First-principles data

1. Pt9GaAl2 (P4/mmm): r²SCAN (remark: metallic, and in good metals electrons carry most of the heat) bulk over shear modulus 2.61, longitudinal sound speed 4.59 km/s, transverse sound speed 2.31 km/s, mean sound speed 2.59 km/s, Debye temperature 314 K, minimum lattice thermal conductivity 0.85 W/(m K)
2. Sc2ZrNi3 (Cmmm): r²SCAN (remark: metallic, and in good metals electrons carry most of the heat) bulk over shear modulus 2.69, longitudinal sound speed 5.41 km/s, transverse sound speed 2.70 km/s, mean sound speed 3.03 km/s, Debye temperature 358 K, minimum lattice thermal conductivity 0.95 W/(m K)
3. Mn₃B (Cmcm, #63): r²SCAN (remark: metallic, and in good metals electrons carry most of the heat) bulk over shear modulus 0.96, longitudinal sound speed 6.29 km/s, transverse sound speed 4.16 km/s, mean sound speed 4.55 km/s, Debye temperature 614 K, minimum lattice thermal conductivity 1.7 W/(m K)
4. Sr2Rh4AgSb3 (P-4m2): r²SCAN (remark: metallic, and in good metals electrons carry most of the heat) bulk over shear modulus 3.88, longitudinal sound speed 4.15 km/s, transverse sound speed 1.82 km/s, mean sound speed 2.05 km/s, Debye temperature 219 K, minimum lattice thermal conductivity 0.56 W/(m K)
5. ErNiGa₂ (Cmcm, #63): r²SCAN (remark: metallic, and in good metals electrons carry most of the heat) bulk over shear modulus 1.79, longitudinal sound speed 4.53 km/s, transverse sound speed 2.56 km/s, mean sound speed 2.85 km/s, Debye temperature 332 K, minimum lattice thermal conductivity 0.82 W/(m K)
6. Tb₄Ir₇Ge₆ (Im3̄m, #229): r²SCAN (remark: metallic, and in good metals electrons carry most of the heat) bulk over shear modulus 1.65, longitudinal sound speed 4.76 km/s, transverse sound speed 2.76 km/s, mean sound speed 3.06 km/s, Debye temperature 353 K, minimum lattice thermal conductivity 0.86 W/(m K)
7. Zn3ScAlO6 (R3m): r²SCAN bulk over shear modulus 2.90, longitudinal sound speed 7.20 km/s, transverse sound speed 3.50 km/s, mean sound speed 3.93 km/s, Debye temperature 524 K, minimum lattice thermal conductivity 1.6 W/(m K)
8. WZn₆ (Fm3̄m, #225): r²SCAN (remark: metallic, and in good metals electrons carry most of the heat) bulk over shear modulus 1.98, longitudinal sound speed 4.72 km/s, transverse sound speed 2.59 km/s, mean sound speed 2.89 km/s, Debye temperature 343 K, minimum lattice thermal conductivity 0.88 W/(m K)
9. Mg₄AlB₁₀ (P6/mmm, #191): r²SCAN (remark: metallic, and in good metals electrons carry most of the heat) bulk over shear modulus 1.24, longitudinal sound speed 11.0 km/s, transverse sound speed 6.88 km/s, mean sound speed 7.58 km/s, Debye temperature 1073 K, minimum lattice thermal conductivity 3.1 W/(m K)
10. Ba2Ni(OH)6 (P21/c): r2SCAN+U bulk over shear modulus 2.34, longitudinal sound speed 3.88 km/s, transverse sound speed 2.03 km/s, mean sound speed 2.27 km/s, Debye temperature 308 K, minimum lattice thermal conductivity 0.92 W/(m K)
11. Ag2CdZn3Ga2S8 (P1): r²SCAN bulk over shear modulus 2.77, longitudinal sound speed 4.81 km/s, transverse sound speed 2.38 km/s, mean sound speed 2.67 km/s, Debye temperature 287 K, minimum lattice thermal conductivity 0.69 W/(m K)
12. Ba₂H₃I (P3̄m1, #164): r²SCAN bulk over shear modulus 1.74, longitudinal sound speed 3.32 km/s, transverse sound speed 1.89 km/s, mean sound speed 2.10 km/s, Debye temperature 218 K, minimum lattice thermal conductivity 0.48 W/(m K)